DFT results

| formula | method | energy relative to the initial configuration [eV] |
|---|---|---|
| Si: silicon with 1 Pt and 1 H added, structure 152a02 | PBEsol | -0.50 |